DFT results

HSE06 run on ordered Ba0.2Ca0.8Te0.4Se0.6 in Cm finished: ΔH_mix relative to BaCa4Te5 (C2/m) and BaCa4Se5 (C2/m) = 21.75 meV/atom